Compound  System  Functional  Remark  n-type SBH (polarization away from the interface) [eV]  Electron barrier height for polarization directed toward the interface [eV]  Φ$_{p}$ (P pointing away from the interface) [eV]  Hole injection barrier at the electrode to which the polarization points [eV]
zero-bias junction of FE Hf$_{0.5}$Zr$_{0.5}$O$_{2}$(001) (Pca2_1) with Ti-terminated TiN(111) on both sides  8-cation-plane film, ordered alloy, TiN (rock salt) strained in-plane to the film, abrupt interfaces, single domain, P referenced to cubic fluorite, Ru replacing the metal in the electrode's interfacial plane at the top interface, P pointing toward the top interface  r2SCAN+rVV10  the same calculation in HSE06 missed its lab check  1.15  2.68  3.52  1.99